Calculated properties

LDA on r²SCAN+rVV10 geometries run on self-supporting (101)-cut sheet of tetragonal anatase (I41/amd) TiO₂ made up of 6 layers of cations, 2×1 surface cell, unpassivated surfaces, 2 In_Ti and 1 V_O per 39 Å² supercell, dopants in the first (outermost) cation layer (remark: not checked against measurements) finished: solution energy (taking up bixbyite In2O3 and giving off rutile TiO2) = 1.140 eV per In, change on doping in the vacuum-level step (face near the dopants minus far face) = -0.56 eV
r²SCAN+rVV10//rev-vdW-DF2 run on Si₃H₈* dissociation to SiH₃SiH₂SiH₂* and H* on the Co/Si-terminated CoSi(100) surface at a preadsorbed CO coverage of 3.4 nm⁻², periodic surface cell of 1.17 square nanometres (remark: the same calculation in rev-vdW-DF2 missed its lab check on clean surfaces' barriers; the slab's lower magnetic state isn't used) finished: energy of the transition state relative to the gas-phase reactant = -2.61 eV
HSE06 run on V_Si near the Al₂O₃/Si(001) interface, 8.6 Å inside the Si from Si/Al₂O₃ interface 1 (top (001) face of Si), site with 4 bonds to Si (remark: one site in one model; one charge is only metastable; a nearby site is lower; a lower state of another sort isn't counted; this method missed its lab check) finished: vertical level above valence band of Si (charge +2 to +1) = -0.09 eV, relaxation energy after the vertical transition (charge +2 to +1) = 0.20 eV, mass-weighted displacement ΔQ between the charge states (+2/+1) = 2.3 amu^½ Å
r2SCAN run on TiSi₂ in Cmcm, iridium on the titanium site (remark: not checked against measurements) finished: solution energy (against bulk Ir and bulk Ti) = 2.45 eV
r2SCAN run on amorphous multicomponent oxide with In, Ga and Zn cations in a mole ratio of 1:4:1, In atom (bonded to 6 O; 3.24 Å from the defect) at interstitial H (charge -1; as H on metal; nearest metals Ga at 1.6 Å, Ga at 1.8 Å, Zn at 2.8 Å, Ga at 3.1 Å and In at 3.2 Å) (remark: not checked against measurements; a learned potential made the glass; usually not the lowest form at this charge; without the cell's charged background, about 0.2 eV higher per unit of positive charge; with the core hole its sign may differ) finished: initial-state In 1s binding-energy shift (relative to its element's mean in the defect-free film) = 0.22 eV, initial-state In 1s binding-energy shift (relative to the same atom without the defect) = -0.21 eV
transition-state theory on PBEsol with r²SCAN+rVV10's prefactor run on adsorbed Co monomer on Mo(110) stretched biaxially by 1.5% (remark: not checked against measurements; functionals disagree on its spin) finished: rate per path of hopping in the easiest direction (25 °C) = 3600 s⁻¹, rate per path of hopping in the easiest direction (100 °C) = 210000 s⁻¹, rate per path of hopping in the easiest direction (250 °C) = 2.3e+07 s⁻¹, rate per path of hopping in the easiest direction (400 °C) = 3.1e+08 s⁻¹
HISS + one-dimensional multiphonon theory with HSE06 coupling run on α-quartz SiO₂, carbon–phosphorus complex (C_O–P_Si), net magnetization 1 μB (q = 0), 0 μB (q = -1) (remark: depends on where the coupling is taken; such values missed their lab check badly, and real capture can be far faster) finished: direct multiphonon capture cross-section at 300 K (electron capture at charge 0) = 2.4e-20 cm²
BEEF-vdW on rev-vdW-DF2 geometries run on hydroxylated m-HfO₂(1̄11) with 2.3 μ1-OH and 2.3 bridging OH per nm², ordered monolayer of the aminosilane C14H16F17NSi (O-H* + R-SiMe2(NMe2) → O-SiMe2R* + HNMe2, R = 1H,1H,2H,2H-perfluorodecyl), 2.29 molecules/nm², 1 per cell (remark: not checked against measurements) finished: reaction energy per molecule (from the uncoated surface and the gas, negative if favourable) = -1.61 eV
r2SCAN run on diffusion of the interstitial B in bulk fluorite NiSi2 (remark: not checked against measurements; some host atoms leave their sites in the lowest form) finished: migration barrier = 0.16 eV
PBE0-D3(BJ)//ωB97X-D3(BJ) run on product complex of the gas-phase abstraction Al(CH3CH(CH3)O)(CH3)2 + CF3 → Al(CH3CH(CH2)O)(CH3)2 + CHF3, spin-1/2 state (remark: not checked against measurements) finished: enthalpy at 298 K relative to the separated reactants = -31.0 kJ/mol
HSE06-D3(BJ)//r²SCAN+rVV10 run on fluorinated α-Al2O3(0001), with 15.3 F per nm², reaction Al* + 3 F* + 2 NH3(g) → Al vacancy + AlF(NH2)2(g) + 2 HF(g) at a top Al atom (originally bonded to 3 O and 3 F), 1.37 nm² cell (remark: r2SCAN+rVV10 missed its lab check on which materials etch) finished: overall reaction energy per atom removed = 6.36 eV
PBE0-D3(BJ)//ωB97X-D3(BJ) run on gas-phase insertion Co(tmeda)Cl2 + SiF2 → Co(SiClF2)(tmeda)Cl, tmeda: tetramethylethylenediamine (remark: the same calculation in ωB97M-V missed its lab check on transition metals' reaction enthalpies) finished: reaction enthalpy at 298 K = -134.7 kJ/mol
HSE06 run on bixbyite In2O3 in Ia-3, Ga on In's site next to Mo on In's site, charge +1, spin 1, on the In site with 6 O at a mean 2.18 Å and the In site with 6 O at a mean 2.19 Å, about C1 symmetry, nucleus: In with 6 O at 2.11 to 2.28 Å, 3.38 Å from the atom with the most spin (remark: the isotropic part lacks core polarization) finished: principal ¹¹⁵In hyperfine value (smallest in size) = 69.3 MHz, principal ¹¹⁵In hyperfine value (middle in size) = 69.4 MHz, principal ¹¹⁵In hyperfine value (largest in size) = 72.8 MHz
ωB97M-V/SMD//B3LYP-D4 run on the second transition state in the aqueous cleavage of the Si-H bond of SiH2(NH2)-H (a cluster model of hydrogen-rich nitride or polysilazane) by F⁻, 3 further explicit waters, etchant at 1 mol/L, associative path; at this point: H transfer finished: Si-H Wiberg bond order (bond to the leaving group) = 0.89, intrinsic atomic orbital charge on the central Si = 1.00 e, intrinsic atomic orbital charge on the leaving H = -0.22 e
LDA run on anion-site Se-doped (4.17%) layered hexagonal ZnO, constrained flat, Zn₄₈O₄₆Se₂ supercell, zero stress (remark: not checked against measurements) finished: energy relative to the wurtzite phase = 158.6 meV per formula unit
RPBE//rev-vdW-DF2 run on reaction SiH3N(CH3)2* → N(CH3)2* + SiH3* on Si-terminated PtSi(011) (axes b < a < c) precovered with 3.8 N(CH3)2 per nm², periodic surface cell of 1.58 square nanometres (remark: any barrier to entering the layer is left out) finished: energy of the transition state relative to the gas-phase reactant = 2.05 eV
r²SCAN-D4//ωB97X-D3(BJ) run on gas-phase dissociative ionization e⁻ + Si(NMe2)3(NEtMe) → Si(NMe2)2(NEtMe) + NMe2⁺ (rearranged) + 2 e⁻ (remark: not checked against measurements) finished: thermochemical threshold energy at 0 K = 9.82 eV
r²SCAN+rVV10 run on polar o-phase (Pca21) Hf₀.₅Zr₀.₅O₂ (111) layer between two grounded Pt (111) contacts, 6 cation planes thick, ordered alloy, fcc Pt strained to fit the film, abrupt single-domain model, polarization counted from cubic fluorite, with 1/2 H added for each outermost cation at its top interface, polarized away from the top interface, planes counted from the interface that the polarization points away from (remark: not checked against measurements) finished: mean cation Bader charge in cation plane 1 = 2.63 e, mean cation Bader charge in cation plane 2 = 2.67 e, mean cation Bader charge in cation plane 3 = 2.67 e, mean cation Bader charge in cation plane 4 = 2.67 e, mean cation Bader charge in cation plane 5 = 2.67 e, mean cation Bader charge in cation plane 6 = 2.57 e
r2SCAN run on TaN in P6̄2m, beryllium on the tantalum site, most favorable crystallographically distinct site finished: magnetic moment of Be = 0 μB, relaxation volume = -3.5 Å³, shortest Be-N distance = 1.76 Å
optB86b-vdW on r²SCAN geometries run on HfN in Fm3̄m, indium diffusion via vacancies, N-site substitutional–vacancy pair, vacancy also on the N site (remark: the same calculation in r2SCAN missed its lab check) finished: activation energy of diffusion at a fixed vacancy concentration = 2.90 eV
r²SCAN+rVV10 run on tetragonal (P42/nmc) Hf0.5Zr0.5O2 with La on 3.12% of the cation sites and H on 1.56% of the anion sites, stress-free, one quasi-random Zr16Hf15LaO63H cell (remark: not checked against measurements) finished: shortest edge of the pseudocubic cell = 5.084 Å, middle edge of the pseudocubic cell = 5.092 Å, longest edge of the pseudocubic cell = 5.202 Å
HSE06 run on argutite (GeO₂), chromium on the germanium site, charge -1, spin 3/2, about D2h symmetry, nucleus: O with 3 Ge at 1.87 to 1.92 Å, 3.94 Å from the atom with the most spin, mean of 8 alike finished: isotropic ¹⁷O hyperfine coupling a = -0.37 MHz, axial ¹⁷O hyperfine coupling b (A∥ = a + 2b) = -0.20 MHz, quadrupole coupling eQVzz/h of ¹⁷O = 7.99 MHz, field-gradient asymmetry η = 0.04, net spin on the atom (in its Voronoi cell) = 0.001 electrons, net p spin on the atom (in its PAW sphere) = 0.001 electrons
r2SCAN run on 4H-SiC, complex formed by magnesium on the silicon site and vanadium on the silicon site, most favourable atomic arrangement for each defect charge (remark: not checked against measurements) finished: lowest principal value of the elastic dipole (positive if it expands the crystal) (charge 0) = 9.3 eV, middle principal value of the elastic dipole (positive if it expands the crystal) (charge 0) = 12.8 eV, highest principal value of the elastic dipole (positive if it expands the crystal) (charge 0) = 18.4 eV
r²SCAN+rVV10 run on bare Rh(111), band of the Mo-O stretch of O bonded to Mo and Rh (one mode per cell) at the reacting site after the step MoO2Cl* → MoO2* + Cl* (earlier: MoO2Cl2 dissociates at its bond to Cl), 1.0 nm² cell (remark: the product may have lower forms) finished: mean length of the stretching bonds = 1.790 Å, Cartesian force constant between the bond's two atoms (along the bond) = 28.3 eV/Å²
LAK on r²SCAN geometries run on rutile GeO2 (P42/mnm) with Hf on 4.17% of the Ge sites (1.5×10²¹ cm⁻³), periodic array of neutral dopants, at the undoped r2SCAN lattice, no spin-orbit coupling (remark: not checked against measurements) finished: band velocity relative to the undoped band's (corrected for the array's band folding, conduction band, at the level that one electron per dopant would reach) = 0.95, spectral weight kept by the unfolded band (conduction band, at the level that one electron per dopant would reach) = 95 %, share of the band on Hf (conduction band, at the level that one electron per dopant would reach) = 0.7 %, share of the band on the replaced atom before doping (conduction band, at the level that one electron per dopant would reach) = 2.4 %
HSE06 on r²SCAN geometries run on amorphous multicomponent oxide with In, Ga and Zn cations in a mole ratio of 2:1:3, In atom (bonded to 6 O; 3.98 Å from the defect) at an O vacancy holding one H (charge -1; as H on metal; the missing O was bonded to 1 In and 3 Zn; nearest metals In at 1.6 Å, Zn at 2.0 Å, Zn at 2.0 Å, Zn at 2.2 Å and Zn at 3.1 Å) (remark: such values missed their lab check, which had only other elements; a learned potential made the glass; it may ionize in a larger cell; metals trap two of the electrons, and in HSE06 such forms are almost never as stable as charge +1) finished: quadrupole coupling C_Q of ¹¹⁵In = 148 MHz
DD-RSH-CAM run on InAlP2 in P-4m2, Rh on In's site finished: distance from the Rh atom to its nearest neighbour, P (charge +2) = 2.27 Å, displacement of the Rh atom from the lattice site (charge +2) = 0.02 Å, distance from the Rh atom to its nearest neighbour, P (charge +1) = 2.31 Å, displacement of the Rh atom from the lattice site (charge +1) = 0.02 Å, distance from the Rh atom to its nearest neighbour, P (charge 0) = 2.31 Å, displacement of the Rh atom from the lattice site (charge 0) = 0.04 Å
rev-vdW-DF2 run on solid Hf(C9H20N3)2Cl2 (C9H20N3 has SMILES CCN=C([N-]C(C)(C)C)N(C)C), hypothetical molecular crystal isostructural with the Zr analogue, space group P21/c, 4 f.u. per primitive cell, ordered approximation to a disordered crystal (remark: this method missed its lab check on differences between like compounds; this functional's sublimation energies depend on the pseudopotentials) finished: static sublimation energy (no vibrations) = 162.8 kJ/mol, sublimation enthalpy at 298 K (estimated as the static energy minus 2RT) = 157.9 kJ/mol, energy to separate the crystal into unrelaxed molecules = 172.1 kJ/mol, energy change of a free molecule on relaxing from its shape in the crystal = -9.3 kJ/mol
r2SCAN run on TaC in Fm3̄m, antimony diffusion via vacancies, C-site substitutional–vacancy pair, vacancy also on the C site finished: Bader charge of Sb (in the lowest state) = -0.79 e, magnetic moment of Sb (in the lowest state) = 0 μB, relaxation volume (in the lowest state) = 17.4 Å³, shortest Sb-Ta distance (in the lowest state) = 2.54 Å, shortest Sb-C distance (in the lowest state) = 3.03 Å
r2SCAN run on an extra Pd atom in amorphous W50Si20N30, relaxed from the largest voids, mean over sites (remark: a learned potential made the glass) finished: Bader charge of Pd (at the easiest hop's saddle) = -0.71 e, Bader volume of Pd (at the easiest hop's saddle) = 17.1 Å³, magnetic moment of Pd (at the easiest hop's saddle) = 0 μB, distance from Pd to its nearest atom (at the easiest hop's saddle) = 2.24 Å
DD-PBE0 on r²SCAN geometries run on excess Rh atom in BPSG with B:P:Si = 3:2:14, charge state +1, averaged over cells (remark: not checked against measurements; the glass is a bond-switching model) finished: barrier to migrate 10 Å from its lowest site = 1.61 eV
r²SCAN on HSE06 geometries run on rutile SnO2 in P42/mnm, Zn on Sn's site, charge +2, spin 2, about C2v symmetry (remark: a lower, rearranged state exists) finished: net spin on all the O atoms = 4.04 electrons, net spin on all the Sn atoms = -0.08 electrons, net spin on all the Zn atoms = 0.04 electrons